bare monoclinic ZrO2(-111), surface Zr atom (bonded to 6 O, and to Cl of the adsorbate; 1.3 Å below the adsorbate-free surface's top heavy atom; one of 3 alike) beside reacted SiMe2Cl2 (split into C2H6ClSi (on O and Zr) and Cl (on Zr)), coverage 0.75 per nm² by r²SCAN+rVV10 (remark: other products may be lower) => length of the shortest zirconium–oxygen bond 2.06 Å, longest Zr-O bond distance 2.21 Å, length of the Zr-Cl bond to the adsorbed species 2.64 Å